## Ti6PdSb (Pm-3), Ni substituting for Pd, 1 in 4
HSE06 hybrid DFT results
D(E) averaged from about 0.4 eV below to about 0.4 eV above EF: 0.690 states/eV per atom

## CdMg2O3 (Cmc21)
MACE-MPA-0 (machine-learned potential) results
V/N: 13.5 Å^3/atom

## AuIn8 (I4/mmm), (101) surface, 8.2 Å film
HSE06 hybrid DFT results
remark: doubtful: it includes the strain energy of another functional's geometry
surface energy: 0.35 J/m2

## orthorhombic B8P6SbAs (No. 38)
GFN1-xTB (tight binding) results
V/N: 12.6 Å^3/atom

## NpCu2Ge2 (I4/mmm)
DFT (PBEsol) results
D(E) averaged from about 0.2 eV below to about 0.2 eV above EF: 1.585 states/eV per atom
electron spin polarization in an energy window around EF: 85.17 %
largest local magnetic moment (spin contribution): 3.561 Bohr magnetons
experiment: ordered moment = 1.2 μB (ThCr2Si2 type, for Np)

## Pd7AlGe2 (I4/mmm), As substituting for Ge, 1 in 6
r2SCAN meta-GGA results
ΔE_sub: 0.21 eV

## hexagonal Ni6AuIn4Bi intermetallic (No. 187)
r2SCAN meta-GGA results
length of lattice vector a: 5.216 Å
unit-cell parameter c: 8.709 Å

## GeSH2 (Cm), neutral H vacancy (site 1 of 2), 36-atom cell, from the pure elements
r2SCAN+rVV10 results
E_form: 1.23 eV

## monoclinic Sc4Sb2PS (No. 10)
DFT (PBEsol) results
D(E) averaged from about 0.4 eV below to about 0.4 eV above EF: 0.384 states/eV per atom

## monoclinic WTa3S7Se (No. 8)
SOGGA results
D(E) averaged from about 0.4 eV below to about 0.4 eV above EF: 0.501 states/eV per atom

## KNa2P (Pmmn), (100) surface, 9.8 Å film
HSE06 hybrid DFT results
nearest-neighbor distance averaged over all atoms: 2.919 Å
separation of the film's two opposite outermost atomic planes: 7.428 Å
shortest interatomic distance d_min: 2.726 Å

## Sc4AsSb3 (Cmmm), neutral Sb-on-As antisite, 32-atom cell
r2SCAN meta-GGA results
mean radial displacement of the defect's first coordination shell (positive outward): 0.109 Å
largest displacement of a host atom: 0.115 Å

## monoclinic Ca3Au2Ga7 intermetallic (No. 12), point defect Sc(Ca) (16-fold site), substitution level 1/9
r2SCAN meta-GGA results
ΔE_sub: -0.04 eV

## L12 Fe3Ge
DFT (PBEsol) results
length of lattice vector a: 3.582 Å
experiment: a = 3.66 Å (cubic L1_2 (ε1))

## orthorhombic hafnium niobium phosphide HfNb2P (No. 63), (010) slab, 14.7 Å thin film
HSE06 hybrid DFT results
electron work function: 3.70 eV

## rhombohedral ScI3 (scandium iodide) (No. 148), 2D form, 1 layer thick
HISS results
computed lowest direct band-gap energy E_dir: 3.889 eV